First-principles data

Compound	Space group	Case	Theory	Remark	Result
MgAg3Ga3	R-3	(0001) surface, 10.4 Å film	PBEsol	doubtful	density of states N(E) averaged over approximately E<sub>F</sub> ± 0.2 eV 0.326 states/eV per atom
CuBr<sub>2</sub>	C2/m	2D form, 3-layer slab	rev-vdW-DF2	-	density of states N(E) averaged over approximately E<sub>F</sub> ± 0.2 eV 0.720 states/eV per atom
ZrTiSb<sub>2</sub>	P2<sub>1</sub>	-	r2SCAN+SOC	-	density of states N(E) averaged over approximately E<sub>F</sub> ± 0.2 eV 0.471 states/eV per atom
Cu3Au-type MnPt<sub>3</sub> (311) surface	-	slab thickness = 5.8 Å	LDA	-	density of states N(E) averaged over approximately E<sub>F</sub> ± 0.2 eV 1.085 states/eV per atom; degree of spin polarisation around E<sub>F</sub> 17.05 %; maximum site-projected spin moment 4.000 Bohr magnetons
ZrPtSi<sub>2</sub> (001) surface	Cmcm	slab thickness = 5.9 Å	HSE06	-	density of states N(E) averaged over approximately E<sub>F</sub> ± 0.2 eV 0.561 states/eV per atom
RhPtPd<sub>4</sub>	-	(001) thin film, with a thickness of about 13 Å, orientation given in the ordered crystal's own axes	HSE12s	-	density of states N(E) averaged over approximately E<sub>F</sub> ± 0.2 eV 1.086 states/eV per atom
VMoN	P4/nmm	(100) surface, 7.2 Å film	PBEsol	-	density of states N(E) averaged over approximately E<sub>F</sub> ± 0.2 eV 0.782 states/eV per atom; degree of spin polarisation around E<sub>F</sub> 0.02 %; maximum site-projected spin moment 0.471 Bohr magnetons
TiNiSb	F-43m	(110) surface, 6.2 Å film	vdW-DF-C09	-	density of states N(E) averaged over approximately E<sub>F</sub> ± 0.2 eV 0.736 states/eV per atom
HfIrCoAl (110) surface	F-43m	slab thickness = 8.7 Å	PBEsol	-	density of states N(E) averaged over approximately E<sub>F</sub> ± 0.2 eV 0.605 states/eV per atom; maximum site-projected spin moment 0.000 Bohr magnetons
Pd<sub>8</sub>In (110) surface	I4/mmm	slab thickness = 17.6 Å	PBEsol	-	density of states N(E) averaged over approximately E<sub>F</sub> ± 0.2 eV 1.246 states/eV per atom
β-USi2	P6/mmm	(11-20) surface, 8.0 Å film	LDA	-	density of states N(E) averaged over approximately E<sub>F</sub> ± 0.2 eV 2.223 states/eV per atom; degree of spin polarisation around E<sub>F</sub> 54.62 %; maximum site-projected spin moment 1.538 Bohr magnetons
Zr<sub>2</sub>CoSi	Pmc2<sub>1</sub>	-	HSE06	-	density of states N(E) averaged over approximately E<sub>F</sub> ± 0.2 eV 0.631 states/eV per atom
Ti<sub>3</sub>Te<sub>2</sub>	I4/mmm	-	vdW-DF2	-	density of states N(E) averaged over approximately E<sub>F</sub> ± 0.2 eV 1.061 states/eV per atom
HfTiPdCu (110) surface	P4mm	slab thickness = 6.8 Å	MGGAC	-	density of states N(E) averaged over approximately E<sub>F</sub> ± 0.2 eV 0.754 states/eV per atom
MgNi<sub>6</sub>Ga<sub>8</sub> (0001) surface	R-3	slab thickness = 9.6 Å	PBEsol	-	density of states N(E) averaged over approximately E<sub>F</sub> ± 0.2 eV 0.319 states/eV per atom
Pt3Cu2	P4/m	-	rev-vdW-DF2	-	density of states N(E) averaged over approximately E<sub>F</sub> ± 0.2 eV 1.038 states/eV per atom
CaIrP	-	(100) film, about 8 Å thick (on the ordered crystal's own axes)	vdW-DF-C09	-	density of states N(E) averaged over approximately E<sub>F</sub> ± 0.2 eV 0.433 states/eV per atom
Sr<sub>2</sub>Pd (101) surface	I4/mcm	slab thickness = 7.6 Å	TASK	doubtful: the cell's symmetry or starting geometry may have kept it from a lower structure	density of states N(E) averaged over approximately E<sub>F</sub> ± 0.2 eV 0.563 states/eV per atom
Ir2Pt	P-3m1	(0001) surface, 13.4 Å film	rev-vdW-DF2	-	density of states N(E) averaged over approximately E<sub>F</sub> ± 0.2 eV 1.475 states/eV per atom
ZrSnTe<sub>4</sub>	P2/m	2D form, 1 layer thick	rMS-RPBEl	doubtful	density of states N(E) averaged over approximately E<sub>F</sub> ± 0.2 eV 0.292 states/eV per atom
MoRu3Ni2	Amm2	(010) surface, 5.3 Å film	PBEsol	-	density of states N(E) averaged over approximately E<sub>F</sub> ± 0.2 eV 1.278 states/eV per atom
RuPdO<sub>4</sub>	-	(010) thin film, ~10 Å slab cut parallel to {110} of the tetragonal parent structure, with S occupying the outermost O sites	r2SCAN	-	density of states N(E) averaged over approximately E<sub>F</sub> ± 0.2 eV 0.798 states/eV per atom
Zn<sub>2</sub>ZrGe<sub>2</sub> (110) surface	Cmcm	slab thickness = 11.2 Å	BLYP	-	density of states N(E) averaged over approximately E<sub>F</sub> ± 0.2 eV 0.398 states/eV per atom
Mn5Fe2Ni3	P4/mmm	-	r2SCAN	doubtful: it relaxed to a cell whose proportions differ from the given one's by over 8%	density of states N(E) averaged over approximately E<sub>F</sub> ± 0.2 eV 0.452 states/eV per atom; degree of spin polarisation around E<sub>F</sub> -43.96 %; maximum site-projected spin moment 3.754 Bohr magnetons